Calculated properties

| compound | symmetry | theory | remark | result |
|---|---|---|---|---|
| Li₃Ni₆Cu₃Si₄ | F-43m | DFT (r2SCAN) | - | average surface energy of the equilibrium crystal shape 1.47 J/m2; flatness of the crystal's equilibrium form 1; elongation ratio of the Wulff shape 1; equilibrium morphology sphericity 0.95; formation energy ΔE_f for a 5 nm crystallite -0.249 eV/atom |
| Pr₃RhTe₄ | P3₂ | r2SCAN+rVV10 | - | average volume per atom 29 Å^3/atom |
| Mg₃B₄ | Immm | DFT (r2SCAN) | - | net magnetization 0.0 μB/atom |
| PdCd₁₅Ge₈Si₈P₃₂ (112) | P-4 | DFT (r2SCAN) | may be polar | surface formation energy 0.8 J/m2 |
| BeZn2Si3As6 | Pna21 | DD-RSH-CAM with spin-orbit coupling | - | theoretical DD-RSH-CAM E_g(min. direct) − E_g(fundamental) 0.18 eV |
| Si₂HCl | P3m1 | the study of doping limits (r2SCAN+rVV10, against HSE06's band edges) | - | n-type dopability limit below the conduction-band minimum (CBM) 0.13 eV |
| Ru₃IrGaGe₃ (10-11) | R3 | DFT (r2SCAN) | - | surface formation energy 1.7 J/m2 |
| Ba₄Be₃SiO₆N₂ | C2/m | r2SCAN+rVV10 | - | net magnetization 0.0 μB/atom |
| ordered Ta₇Te₅.₅Se₇.₅ | R3 | DFT (r2SCAN) | - | bulk modulus B 53 GPa |
| Rh₄SnBi | Pmn2₁ | r2SCAN+rVV10 | - | G 47 GPa; Young's modulus (Y) 131 GPa |
| Bi₈Se₉ (01-15) | R-3m | r2SCAN+rVV10 | perhaps lowered by a distortion | surface formation energy 0.5 J/m2 |
| Sc₂ZrRe₅ | R-3m | DFT (r2SCAN) | - | E_form -0.3 eV/atom |